{"formula": "bare monoclinic-phase ZrO2 (-111) substrate", "case": "surface Zr atom (bonded to 6 O, and to O of the adsorbate; 1.3 Å below the adsorbate-free surface's top heavy atom; one of 3 alike) beside intact adsorbed Si(OEt)4, adsorbate coverage of 0.75 per nm²", "xc": "HSE06 ΔSCF on r²SCAN+rVV10 geometries", "remark": "its lab check passed, but had no case like this; its calibration, in a metal, may not carry over; less sure for a transition metal in a compound", "Zr 3d5/2 core-level binding energy (CLBE, from the surface's pre-adsorption vacuum level, aligned to one measured peak) [eV]": 186.96}
{"formula": "Si3H8* → SiH3SiHSiH3* + H* over RuSi(110) in the CsCl structure type, Ru/Si-terminated, carrying 3.1 PF3/nm²", "case": "supercell area of 0.97 nm²", "xc": "rev-vdW-DF2", "remark": "this method missed its lab check on clean surfaces' barriers; an adsorbate has partly split; it may split as it lands", "forward activation barrier from the adsorbed reactant [eV]": 0.63}